Computed values

Calculations on a Ga atom (bonded to 4 O; 3.99 Å from the defect) at an O vacancy (charge 0; the missing O was bonded to 2 In, 1 Ga and 1 Zn; nearest metals In at 1.7 Å, Ga at 1.8 Å, Zn at 2.2 Å, In at 2.4 Å and In at 3.4 Å) in In-Ga-Zn oxide (amorphous, 3:2:1 metal atomic ratio) with HSE06 on r2SCAN geometries (remark: such values missed their lab check; a learned potential made the glass) yield a quadrupole interaction constant C_Q of the ⁷¹Ga nucleus of 11.8 MHz. Calculations on a Ga atom (neighbours O at 1.89, 1.93, 1.93 and 2.14 Å; H at 1.65 Å; nearest metal Ga at 2.89 Å; 1.65 Å from the defect) at an O vacancy holding one H (charge +1; as H on metal; the missing O was bonded to 1 In and 2 Ga; nearest metals Ga at 2.0 Å, In at 2.1 Å, Ga at 3.0 Å, Ga at 3.1 Å and Ga at 3.6 Å) in amorphous In-Ga oxide (In:Ga = 1:5) with DFT (r2SCAN) (remark: such values missed their lab check; a learned potential made the glass; the sign means little, as η is near 1) yield a quadrupole interaction constant C_Q of the ⁷¹Ga nucleus of 19.0 MHz and a η (EFG) of 0.85. With HSE06 on r2SCAN geometries, we obtain for a Ga atom (bonded to 5 O at 1.84 to 2.13 Å) in amorphous In-Ga-Zn oxide (In:Ga:Zn = 2:3:1) (defect-free, quenched sample 6) (remark: such values missed their lab check; a learned potential made the glass) a quadrupole interaction constant C_Q of the ⁷¹Ga nucleus of 10.4 MHz. With DFT (r2SCAN), we obtain for a Ga atom (bonded to 4 O; 3.47 Å from the defect) at an O vacancy with one H 2.2 Å away (charge -1; as H on metal; the missing O was bonded to 4 In; the metals nearest to the vacant site are In at 1.8 Å, In at 2.0 Å, In at 2.4 Å, In at 2.6 Å and In at 3.7 Å) in In-Ga-Zn oxide (amorphous, 3:1:1 metal atomic ratio) (remark: such values missed their lab check; a learned potential made the glass; it may ionize in a larger cell; metals trap two of the electrons, and in HSE06 such forms are almost never as stable as charge +1) a quadrupole interaction constant C_Q of the ⁷¹Ga nucleus of 12.3 MHz and a η (EFG) of 0.82. With HSE06 on r2SCAN geometries, we obtain for a Ga atom (bonded to 4 O at 1.80 to 1.86 Å) in Ga2O3 in the amorphous phase (quenched, defect-free, sample ID 7) (remark: such values missed their lab check; a learned potential made the glass) a quadrupole interaction constant C_Q of the ⁷¹Ga nucleus of -18.3 MHz. With HSE06 on r2SCAN geometries, we obtain for a Ga atom (bonded to 4 O; 3.37 Å from the defect) at interstitial H (charge +1; as a hydroxyl; nearest metals Ga at 2.4 Å, Ga at 2.6 Å, Zn at 2.6 Å, Ga at 2.6 Å and Zn at 3.2 Å) in amorphous gallium zinc oxide with an atomic Ga:Zn ratio of 2:1 (remark: such values missed their lab check; a learned potential made the glass) a quadrupole interaction constant C_Q of the ⁷¹Ga nucleus of -19.0 MHz. With DFT (r2SCAN), we obtain for a Ga atom (bonded to 4 O at 1.82 to 1.88 Å) in amorphous gallium zinc oxide with an atomic Ga:Zn ratio of 5:1 (quenched, defect-free, sample ID 7) (remark: such values missed their lab check; a learned potential made the glass) a quadrupole interaction constant C_Q of the ⁷¹Ga nucleus of 14.7 MHz and a η (EFG) of 0.78. With LAK on r2SCAN geometries, we obtain for a Ga atom (neighbours O at 1.89, 1.90, 1.94, 1.98 and 2.08 Å; nearest metal Zn at 3.20 Å; 2.57 Å from the defect) at interstitial H (charge +1; as a hydroxyl; nearest metals Zn at 2.3 Å, Ga at 2.4 Å, Zn at 2.5 Å, Ga at 2.6 Å and Zn at 3.1 Å) in amorphous In-Ga-Zn oxide (In:Ga:Zn = 1:1:4) (remark: such values missed their lab check; a learned potential made the glass; includes a lasting rearrangement of the glass; the sign means little, as η is near 1) a quadrupole interaction constant C_Q of the ⁷¹Ga nucleus of -7.7 MHz and a η (EFG) of 0.91. With LAK on r2SCAN geometries, we obtain for a Ga atom (bonded to 4 O; 3.47 Å from the defect) at an O vacancy holding one H (charge -1; as H on metal; the missing O was bonded to 2 Ga and 1 Zn; nearest metals Ga at 1.2 Å, Ga at 1.7 Å, Zn at 2.7 Å, Ga at 3.5 Å and Zn at 3.6 Å) in amorphous gallium zinc oxide with an atomic Ga:Zn ratio of 1:1 (remark: such values missed their lab check; a learned potential made the glass; metals trap two of the electrons) a quadrupole interaction constant C_Q of the ⁷¹Ga nucleus of -19.2 MHz. With LAK on r2SCAN geometries, we obtain for a Ga atom (bonded to 4 O; 3.08 Å from the defect) at interstitial H (charge +1; as a hydroxyl; nearest metals In at 2.7 Å, In at 2.8 Å, Zn at 2.9 Å, Zn at 2.9 Å and Ga at 3.1 Å) in In-Ga-Zn oxide (amorphous, 1:1:2 metal atomic ratio) (remark: such values missed their lab check; a learned potential made the glass) a quadrupole interaction constant C_Q of the ⁷¹Ga nucleus of -12.6 MHz. Calculations on a Ga atom (bonded to 5 O at 1.87 to 2.07 Å) in amorphous indium gallium oxide with an atomic In:Ga ratio of 2:1 (quenched, defect-free, sample ID 4) with DFT (r2SCAN) (remark: such values missed their lab check; a learned potential made the glass) yield a quadrupole interaction constant C_Q of the ⁷¹Ga nucleus of 29.7 MHz and a η (EFG) of 0.42. Calculations on a Ga atom (bonded to 4 O; 3.32 Å from the defect) at an O vacancy (charge 0; the missing O was bonded to 2 Ga and 1 Zn; nearest metals Zn at 1.3 Å, Ga at 1.5 Å, Ga at 2.9 Å, Ga at 3.2 Å and Ga at 3.3 Å) in In-Ga-Zn oxide (amorphous, 1:4:1 metal atomic ratio) with LAK on r2SCAN geometries (remark: such values missed their lab check; a learned potential made the glass) yield a quadrupole interaction constant C_Q of the ⁷¹Ga nucleus of -22.1 MHz.